r2SCAN with HSE06 band edges predicts that tantalum at an interstitial site in monoclinic gallium(III) oxide (remark: a lower state may be missing; a further charge may be stable) has a maximum stable charge state, q_max of 5 e and a lowest stable charge state of 2 e. HSE06 predicts that aluminum at a substitutional site complexed with carbon at an interstitial site in diamond cubic silicon (space group Fd-3m, #227) (charge 0, spin 1/2, about C2v symmetry, nucleus: Al with 1 C at 1.88 Å and 2 Si at 2.35 Å, part of the defect, 1.88 Å from the atom with the most spin) (remark: the isotropic part lacks core polarization) has an isotropic hyperfine parameter a for ²⁷Al of -38.8 MHz and a ²⁷Al dipolar hyperfine coupling b (A_∥ = a_iso + 2b) of 0.92 MHz. scalar-relativistic CCSD(T) gives a neutral Al atom interacting with a neutral Tc atom in vacuum (spin-polarized (unrestricted), lowest state found) (remark: unlike r2SCAN's) a net unpaired electron count at an internuclear distance of 0.25 Å of 0.00, a net unpaired electron count at an internuclear distance of 0.3 Å of 0.00, a net unpaired electron count at an internuclear distance of 0.35 Å of 0.00, a net unpaired electron count at an internuclear distance of 1.2 Å of 0.00 and a net unpaired electron count at an internuclear distance of 1.6 Å of 2. r2SCAN with semicore states predicts that an In atom (bonded to 5 O at 2.07 to 2.34 Å) in amorphous InGaZnO4 (a-InGaZnO4) (melt-quench model no. 8, without defects) (remark: such values missed their lab check, which had only other elements; a learned potential made the glass) has a ¹¹⁵In quadrupolar coupling constant C_Q of 275 MHz. r2SCAN-D4//ωB97X-D3(BJ) predicts that the gas-phase dissociative ionization e⁻ + InH3(py) → InH2(py) + H⁺ + 2 e⁻ (py: pyridine) (remark: not checked against measurements) has a thermochemical onset at 0 K of 16.62 eV. scalar-relativistic CCSD(T) gives an isolated pair of neutral S and Rb atoms (lowest electronic state found, head-on collision, by centre-of-mass energy) (remark: not checked against measurements) an apsis of the collision at 1 eV of 2.013 angstrom, an apsis of the collision at 3 eV of 1.883 angstrom, an apsis of the collision at 10 eV of 1.634 angstrom, an apsis of the collision at 30 eV of 1.345 angstrom, an apsis of the collision at 100 eV of 1.053 angstrom and an apsis of the collision at 300 eV of 0.776 angstrom. HISS gives missing O atom near the interface of a SiO2 film on Si(110) (at a depth of 0.2 Å in amorphous SiO2 from interface 1, 2-fold coordinated by Si) (remark: one site in one model; one charge is only metastable; the same calculation in HSE06 missed its lab check) a trap energy E_T − E_V for the +1/0 transition, referenced to the Si valence band of -1.44 eV. r2SCAN predicts that oxygen incorporated on the carbon sublattice complexed with oxygen at an interstitial site in 4H-silicon carbide (4H polytype, charge +2, Cs symmetry, atom: the defect's O nearest to Si, with 3 Si and 1 O as neighbours) has an on-site force constant along the stiffest axis (all other atoms fixed) of 22.0 eV/Å², an on-site force constant along the intermediate principal axis (all other atoms fixed) of 19.1 eV/Å² and an on-site IFC (softest axis, other atoms fixed) of 8.40 eV/Å². PBE0-D3(BJ)/SMD//B3LYP-D4 gives the breaking of the Si–O linkage by HF in water for phosphosilicate glass modeled as the SiF3-OPO(OH)2 cluster (3 extra explicit H2O, [etchant] = 1 M, associative pathway) (remark: this method missed its lab check; the change with temperature is unreliable) a log10 of the reaction rate per bond in 1/s from the Eyring equation at 80 °C with 1 M etchant of 7.1. scalar-relativistic LDA predicts that a neutral Mn atom interacting with a neutral Ru atom in vacuum (spin-polarized (unrestricted), lowest state found) (remark: unlike r2SCAN's) has a net unpaired electron count at an internuclear distance of 1.3 Å of 1 and a net unpaired electron count at an internuclear distance of 1.6 Å of 1. HSE06 on r2SCAN geometries predicts that an O atom (bonded to 2 In, 1 Ga and 1 Zn; 3.16 Å from the defect) at interstitial H (charge +1; as a hydroxyl; nearest metals Zn at 2.4 Å, In at 2.6 Å, Ga at 2.7 Å, In at 3.1 Å and In at 3.1 Å) in amorphous In-Ga-Zn oxide (In:Ga:Zn = 3:1:1) (remark: such values missed their lab check; a learned potential made the glass) has a C_Q (e²qQ/h) of ¹⁷O of -2.66 MHz. r2SCAN+rVV10 gives O-deficient, Gd-doped monoclinic HfO2 (P21/c), 6.25% of cation sites holding Gd and 1.56% of O sites empty for charge neutrality (+3% biaxial strain relative to the polar phase's (001) plane, lowest-energy orientation for this phase, one Hf30Gd2O63 SQS cell) (remark: not checked against measurements) a pseudocubic lattice parameter, shortest axis of 5.111 angstrom, an intermediate-length cell edge in the pseudocubic setting of 5.187 angstrom and a max(a_pc, b_pc, c_pc) of 5.408 angstrom.